Computed values

When L21 AuCuZn2 (-2% [111] uniaxial strain) is calculated with GGA-PBE (remark: doubtful), the mean lateral strain ε_lat is 0.645 %.
We ran GGA-PBEsol on Ba5Bi3 [P63/mcm] (-1% uniaxial strain along [1-100]) and found that its mean lateral strain ε_lat is 0.311 %.
When Pb2TiRuO6 [No. 87] (+0.8% [001] uniaxial strain) is calculated with r²SCAN, the mean lateral strain ε_lat is -0.262 %.
We ran GGA-PBEsol on Y5Sb3 [No. 193] (+2% [1-100] uniaxial strain) and found that its mean lateral strain ε_lat is -0.527 %.